DFT results

compound	case	functional	remark	activation energy (E_a) relative to the adsorbed reactant state [eV]
CH3CH(CH3)OH(ads) → CH3CH(CH3)O(ads) + H(ads) on Rh(111) with 1.3 nm⁻² of preadsorbed hexafluoroacetylacetonate	1.57 nm² cell, hfac: hexafluoroacetylacetonate	optB88-vdW//rev-vdW-DF2	the same calculation in rev-vdW-DF2 missed its lab check on clean surfaces' barriers; the barrier may be too high, as the path starts above the reactants' lowest state	1.21
the reaction SiFI* → SiF* + I* on Co/Si-terminated CoSi2(110)	-	RPBE//rev-vdW-DF2	-	0.16
the reaction Ru(CH2C(CH)CH2)* → Ru* + CH2C(CH)CH2* on Al/Ru-terminated RuAl(110)	-	rev-vdW-DF2	this method missed its lab check; the barrier may be far too high, as the path may not begin at the reactant's lowest pose	1.03
H loss from adsorbed Co(CH2CHCH2)(CO)3 to give Co(CH2CHCH)(CO)3* and H* on the Co/Si termination of CoSi(100) in the presence of preadsorbed Si (14.1 atoms nm⁻²)	1.56 nm² cell	RPBE//rev-vdW-DF2	the surface itself rearranges; the reactant is unbound in this method, so this means little	0.74